formula & symmetry & system & theory & remark & result \\
\hline
tetragonal LaCu2P2 & P4/nmm & (100) facet, 8.4 Å film & HSE06 & - & calculated VBM–CBM gap 0.00 eV \\
Sc3Ir2Co & P-3m1 & neutral Ir vacancy (site 2 of 3), 36-atom cell, from the pure elements & r2SCAN+rVV10 & doubtful: it includes the strain energy of another functional's geometry & defect formation enthalpy ΔHf 2.56 eV \\
tetragonal HfCoAl5 & P4/mmm & - & rSCAN & - & N(E) within ~0.4 eV of EF 0.313 states/eV per atom \\
rhombohedral Ir4BiSb3Se4 & R3 & - & r2SCAN & - & directionally averaged hole effective mass (harmonic mean) 0.389 m_0; median of the optical transition energies 3.492 eV; mixing enthalpy with respect to P213 IrBiSe and P213 IrSbSe 4.272 meV per atom \\
monoclinic AuSnAs & C2 & - & r2SCAN & doubtful: the gap is so narrow that the bands may be crossed or inverted & calculated VBM–CBM gap 0.10 eV \\
SrNi4O8 & R-3m & Pt substituting for Ni (site 1 of 2), 1 in 8 & HSE06 & - & calculated largest gap near EF 0.838 eV; calculated gap between the highest occupied and lowest unoccupied levels 0.000 eV; net spin magnetic moment per cell 4 μ_B; largest on-site spin moment 1.693 μ_B \\
WRh3Al2 & P4/mmm & (110) surface, 12.1 Å film & r2SCAN+SOC & doubtful: it includes the strain energy of another functional's geometry & surface energy γ 2.41 J/m^2 \\
rhombohedral Mg5Ni3O8 & R-3m & point defect V_{Mg}^{0} (site 3 of 3), 32-atom cell & r2SCAN & - & net spin magnetic moment per cell 10 μ_B; largest on-site spin moment 1.639 μ_B \\
tetragonal CrCo5Ga4 & P4/mmm & (101) facet, 8.3 Å film & optB86b-vdW & - & total magnetic moment per atom 0.41 μB/atom \\
NbMo7 & R-3m & - & r2SCAN+SOC & - & N(E) within ~0.4 eV of EF 0.510 states/eV per atom \\
rhombohedral Sc2GeSe4 & R3m & point defect S_{Se} (site 1 of 4), 1 in 16 & PET-OMAD-S (machine-learned potential) & doubtful: it includes the strain energy of another functional's geometry & substitution energy -0.02 eV \\
Ni5In3Sn2 & Cmcm & - & PBEsol & without LO-TO splitting & highest-frequency Γ mode without LO–TO splitting 240 1/cm \\
tetragonal Nb2Pd & P4/nmm & point defect Ta_{Nb} (next to 13 Nb and 1 Pd), 1 in 16 & r2SCAN & - & substitution energy -0.01 eV \\
hexagonal TiNi2Al & P6_3/mmc & point defect Ni_{Ti}^{0}, 32-atom cell, from the pure elements & AM05 & doubtful: it includes the strain energy of another functional's geometry & defect formation enthalpy ΔHf 1.83 eV \\
trigonal TaW3S3Se5 & P3m1 & - & r2SCAN+D3(BJ) & - & lattice constant a 3.286 Å; c-axis lattice parameter 25.52 Å \\
SrMg2InGe & I4mm & Pb substituting for Mg, 1 in 10 & r2SCAN+SOC & - & substitution energy 0.92 eV \\
monoclinic InAlSe2 & Cc & (010) facet, 8.7 Å film & PBEsol & - & calculated VBM–CBM gap 1.92 eV \\
tetragonal NaAlSe2 & I-42d & - & M11 & - & calculated largest gap near EF 8.228 eV; calculated gap between the highest occupied and lowest unoccupied levels 8.228 eV \\
Ta2GaC MAX phase & - & point defect Sn_{Ga}, 1 in 8 & LDA & - & N(E) within ~0.4 eV of EF 0.377 states/eV per atom \\
monoclinic Pt6Zn2Pb3Sb & Pm & - & r2SCAN & - & volume 19.9 Å^3/atom \\
monoclinic SrScCuTe3 & P2_1/m & point defect V_{Sr}^{0}, 24-atom cell, from the pure elements & HSE06 & doubtful: it includes the strain energy of another functional's geometry & defect formation enthalpy ΔHf 4.78 eV \\
SnGe5 & P3m1 & Al substituting for Sn (site 1 of 2), 1 in 8 & r2SCAN & - & lattice constant a 4.088 Å; c-axis lattice parameter 20.33 Å; doped-site bond distance d_avg, averaged over the 4 nearest neighbours 2.458 Å; relative change in volume per atom -1.306 % \\
monoclinic Ag3LaGa2O6 & C2/m & - & HSE06 & - & formation energy from the elements -1.52 eV per atom \\
chalcopyrite ZnSiSb2 & - & (110) facet, 10.7 Å film & LDA & - & calculated VBM–CBM gap 0.22 eV \\
Cs2BaSn2S4 & C2/m & (010) surface, 8.3 Å film & r2SCAN & - & conduction band minimum below the vacuum level 1.80 eV \\
trigonal Ba2H3I & P-3m1 & point defect V_{Ba}^{0}, 24-atom cell, from the pure elements & WC & doubtful: it includes the strain energy of another functional's geometry & defect formation enthalpy ΔHf 3.35 eV \\
hexagonal SrZn2 & P6_3/mmc & (10-10) facet, 15.0 Å film & HSE12s & - & WF 2.49 eV \\
tetragonal Nb3B2 & P4/mbm & point defect Br_{B}, 1 in 12 & r2SCAN+D3(BJ) & - & N(E) within ~0.4 eV of EF 0.301 states/eV per atom \\
monoclinic Pb6S2SeTe3 & C2 & point defect O_{i}^{0}, 36-atom cell, from the pure elements & MACE-MPA-0 (machine-learned potential) & - & defect formation enthalpy ΔHf -0.86 eV \\
TiS2I2 & - & Sb substituting for S (site 1 of 2) in a sheet, 1 in 12 & optPBE-vdW & - & net spin magnetic moment per cell 1 μ_B; largest on-site spin moment 0.188 μ_B \\
tetragonal Sr2PdCu4Sb3 & P-4m2 & - & HSE06 & - & N(E) within ~0.4 eV of EF 0.227 states/eV per atom \\
tetragonal Ti6C2N & P4_2/mnm & (100) facet, 7.4 Å film & HSE06 & doubtful: it includes the strain energy of another functional's geometry & surface energy γ 2.95 J/m^2 \\